{"formula": "Zr12Ag2ZnGa", "sg": "Fm-3, No. 202", "xc": "BLYP", "remark": "doubtful: it includes the strain energy of another functional's geometry", "formation energy [eV atom⁻¹]": -0.13}
{"formula": "GdScSb", "sg": "P4/nmm", "case": "(001) surface, 8.2 Å film", "xc": "GGA-PBEsol", "computed band gap [eV]": 0.00}
{"formula": "ZrPt2Se4Te2", "sg": "P3m1, No. 156", "case": "neutral antisite Se on the Te sublattice (SeTe) (next to 3 Pt), 36-atom supercell, referenced to the pure elements", "xc": "r²SCAN+D3(BJ)+SOC", "remark": "doubtful: it includes the strain energy of another functional's geometry", "defect formation enthalpy ΔH_f [eV]": -0.12}
{"formula": "LiSbO3", "sg": "R-3c", "xc": "HISS", "computed E_g^dir [eV]": 4.990}
{"formula": "KScTi2O6", "sg": "C2/c", "case": "(001) surface, 11.7 Å film", "xc": "MACE-MPA-0 (machine-learned potential)", "γ_surf [J/m2]": 0.66}
{"formula": "TiCl3", "sg": "C2/c, No. 15", "case": "isolated sheet, 2 monolayers", "xc": "r²SCAN+D3(BJ)", "ionization potential (IP) [eV]": 5.69}
{"formula": "Hf2WGa3", "sg": "R-3m, No. 166", "xc": "r2SCAN meta-GGA", "elastic stiffness constant C33 [GPa]": 292.8, "elastic stiffness constant C44 [GPa]": 113.3, "Poisson's ratio (Voigt–Reuss–Hill average)": 0.252, "longitudinal sound velocity v_l (polycrystalline) [km/s]": 4.835, "aggregate shear-wave velocity V_S [km/s]": 2.783, "Debye characteristic temperature from elastic data [K]": 357.6}
{"formula": "SrCaSn2O6", "sg": "Pmn2_1, No. 31", "xc": "HSE06 hybrid DFT", "computed largest E_g near the Fermi energy [eV]": 3.883, "computed energy gap between occupied and unoccupied states [eV]": 3.883}